crystal & system & method & remark & result \\
\hline
a-InGaZnO4 with 6.9 surface OH sites per nm² & band of the O-H stretch of OH bonded to Ga (one mode per cell) at the reacting site before the step O-H* + O-SiH2(NEt2)* → (O)2SiH2* + HNEt2 (earlier: SiH2(NEt2)2 binds at O-H and loses NEt2 as HNEt2), 1.2 nm² surface cell & rev-vdW-DF2 & such values missed their lab check in r2SCAN+rVV10; one small patch, and a learned potential made the glass & harmonic frequency ω 3662 1/cm \\
gaseous ZrCp(NMe2) & name: (cyclopentadienyl)(dimethylamido)zirconium & G0W0@ωB97X-D3(BJ)//ωB97X-D3(BJ) & not checked against measurements & binding energy of occupied level 19, counted from the highest, with levels of like energy grouped 34.6 eV; binding energy of occupied level 20, counted from the highest, with levels of like energy grouped 35.7 eV \\
the reaction N2H4* → NH2NH* + H* on Ir(111) precovered with 7.8 Cl per nm² & 1.03 nm² cell & harmonic transition-state theory on rev-vdW-DF2 & this method missed its lab check on clean surfaces' barriers; the barrier may be too high, as the path starts above the reactants' lowest state; the layer rearranges into a higher form than its reference, and a lower one may exist; the search may have missed a lower arrangement of the layer & log10 of the reverse reaction rate per site in s⁻¹ at unit coverages and 300 °C 6.2 \\
the reaction Ti(N(CH3)2)2Cl2* + Si* → Ti(N(CH3)2)2Cl* + SiCl* on Si-terminated C54-TiSi2(111) precovered with 8.8 Si per nm² & 1.82 nm² cell & harmonic transition-state theory on RPBE//rev-vdW-DF2 & the search may have missed a lower arrangement of the layer; the barrier may be too low, as DFT didn't follow the whole path; may be too fast, as any rise to the separated fragments isn't counted & 200 °C forward rate constant per site at unit coverages, log10(k/s⁻¹) 3.2; 300 °C forward rate constant per site at unit coverages, log10(k/s⁻¹) 4.5; 400 °C forward rate constant per site at unit coverages, log10(k/s⁻¹) 5.5 \\
Ge(100)-(2×1), with one SH and one H on each dimer, and every SH on the same side of the row & band of the Ge-S stretch of SH bonded to Ge and Hf (one mode per cell) at the reacting site after the step S-H* + HfCl4 → S-HfCl3* + HCl, 1.3 nm² cell & r2SCAN+rVV10 & the product may have lower forms & harmonic frequency ω 309 1/cm; harmonic wavenumber with deuterium substituted for hydrogen 306 1/cm \\
reaction Co(acac)2* → Co(acac)* + acac* on Si-terminated CoSi2(111) precovered with 2.7 acac per nm² & 1.49 nm² cell, acac: acetylacetonate & r2SCAN+rVV10//rev-vdW-DF2 & the same calculation in rev-vdW-DF2 missed its lab check on clean surfaces' barriers; the barrier may be far too high, as the path may not begin at the reactant's lowest pose; the layer rearranges into a higher form than its reference, and a lower one may exist; the search may have missed a lower arrangement of the layer; may be bound too weakly, as this method favours another spin; it binds differently on the clean surface & transition-state destabilisation relative to the clean surface, both energies referenced to the gas (positive = less stable) 2.36 eV \\
an N vacancy near the interface of Si3N4 on Si(001) & 2.1 Å into the amorphous Si3N4 from interface 1 & r²SCAN & one site in one model; shallow levels aren't counted; the defect moves or rebonds away from this site & charge state of lowest formation energy over the whole Si band gap 1 e \\
the aqueous conversion of [Au(C10H13N2O8)(OH)]⁻ (distorted square pyramidal, singlet, ligand bound by 2 amine N and 2 carboxyl O, protonated at carboxyl O) to [Au(C10H13N2O8)(OH)]⁻ (square planar, singlet, ligand bound by 2 amine N and 1 carboxyl O, protonated at carboxyl O) & ligand, in any protonation state: ethylenediaminetetraacetate & ωB97M-V/SMD//B3LYP-D4 with no outer waters & not checked against measurements & ΔG° at 25 °C 6.3 kJ mol⁻¹ \\